First-principles data

With PBEsol ΔSCF on r²SCAN+rVV10 geometries, we obtain for an N atom (in H4NSi; bonded to 2 H and Si; accepting an H bond from N) of the adsorbed product of the step N-SiH2I* + NH3 → N-SiH2(NH2)* + HI (earlier: SiH2I2 binds at N-H and loses I as HI) on β-Si3N4(0001) slab terminated by 6.0 NH2 and 6.0 NH per square nanometer of surface (adsorption density 0.67 nm⁻²) (remark: not checked against measurements; the product may have lower forms) a XPS chemical shift of N 1s vs. N bonded to 3 H in NH3(g) of -2.28 eV. With HSE06 ΔSCF on r²SCAN+rVV10 geometries, we obtain for an N atom (in C6H18HfN3OZn; bonded to 2 C and Hf; one of 2 alike) of the adsorbed product of the step Zn-O-H* + Hf(NMe2)4 → Zn-O-Hf(NMe2)3* + HNMe2 (earlier: ZnMe2 binds at O-H and loses Me as CH4, then H2O replaces the grafted group's Me with OH, releasing CH4) on α-cristobalite SiO2(101) slab with single (Q3) silanols at a coverage of 4.9 nm⁻² (adsorption density 0.61 nm⁻²) (remark: not checked against measurements; the product may have lower forms) a N 1s XPS peak shift in binding energy, with N bonded to 2 C and one Hf in vapor-phase Hf(NMe2)4 set to zero of 0.70 eV.